First-principles data

CrVCl4I2 (space group C2/m) by r2SCAN (remark: not the ground state) -> largest single-site spin moment (m_max) 2.858 Bohr magnetons
BeRbF3 (space group P2_12_12_1) by r2SCAN+D3(BJ) -> computed band-gap energy 7.9 eV
InPS2Se2 (space group P1), tin atom occupying an indium lattice site, 1 out of 6 by r2SCAN+D3(BJ) (remark: doubtful) -> substitution energy E_sub 1.5 eV
Zn2CuPt9 (space group P4/mmm) by optB88-vdW -> mean density of states in a window of roughly ±0.4 eV centred on EF 0.779 states/eV per atom
Mg4ZrAg5 (space group P4/mmm), (110) surface, 9.0 Å film by r2SCAN+SOC (remark: doubtful: it includes the strain energy of another functional's geometry) -> E_surf 1.1 J m⁻²
La2O3 (space group R-3) by r2SCAN -> cell parameter a 6.266 angstrom, c-axis lattice parameter 16.60 angstrom
Sn2Si4CGe5 (space group R3) by r2SCAN -> mean density of states in a window of roughly ±0.4 eV centred on EF 0.098 states/eV per atom
AlMoHf6(100) surface (space group I4/mmm), d_slab = 4.5 Å by r2SCAN -> mean NN distance 2.783 angstrom, extent of the slab's atomic coordinates along the surface normal 2.736 angstrom, shortest interatomic distance 2.617 angstrom
L12 Rh3Ti, zinc atom occupying a rhodium lattice site, 1 out of 24 by r2SCAN -> mean density of states in a window of roughly ±0.4 eV centred on EF 0.803 states/eV per atom
GaAlMgS2Se2 (space group P1) by HSE06 -> effective mass of electrons 0.26 m₀
NbHfAlO6(100) surface (space group P4_2nm), d_slab = 9.3 Å by rMS-RPBEl -> E_vac − E_CBM 4.5 eV
Al3La12Mg (space group P4/mmm), neutral magnesium-on-lanthanum antisite defect (site 1 of 5), relative to the pure elements, supercell of 32 atoms by r2SCAN+SOC (remark: doubtful: it includes the strain energy of another functional's geometry) -> formation energy E_f -0.2 eV